DFT results

Crystal	Space group	Case	Functional	Remark	Result
Au6Sn5	C2/c, monoclinic	+1.5% biaxial strain in the (001) plane, other dimensions held	HSE06	-	DOS within ~0.4 eV of EF 0.342 states/eV per atom; strain energy Es 5.107 meV atom⁻¹; mean in-plane stress σ∥ (positive = tensile) 2.321 GPa
FeCu2	Fmmm	-0.75% biaxial strain in the (001) plane	GAM	not the ground state	DOS within ~0.4 eV of EF 1.194 states/eV per atom; highest spin magnetic moment among all atomic sites 2.692 μB
U3O8	Cmmm, orthorhombic	+0.75% biaxial strain in the (010) plane	PBEsol+SOC	doubtful	DOS within ~0.4 eV of EF 0.947 states/eV per atom; highest spin magnetic moment among all atomic sites 0.434 μB; max. abs. orbital moment on a single atom 0.648 μB
Nb5Ge3	I4/mcm, tetragonal	at 15 GPa	HSEsol	-	DOS within ~0.4 eV of EF 0.319 states/eV per atom
AuSnSb	P213, cubic	+1% biaxial strain in the (001) plane	MS1	-	DOS within ~0.4 eV of EF 0.411 states/eV per atom
Pt7GeSi6	P4/mmm, tetragonal	on the lattice of Co7GeSi6	PBEsol	-	DOS within ~0.4 eV of EF 0.247 states/eV per atom
Sc3CoAg2	Cmmm, orthorhombic	-1.2% biaxial strain in the (001) plane	r2SCAN	-	DOS within ~0.4 eV of EF 0.715 states/eV per atom; strain energy Es 2.135 meV atom⁻¹; mean in-plane stress σ∥ (positive = tensile) -1.274 GPa
Gd2Mn2O7	C2/m, monoclinic	-	PBEsol	-	DOS within ~0.4 eV of EF 0.301 states/eV per atom; spin polarization near EF 83.68 %; highest spin magnetic moment among all atomic sites 6.824 μB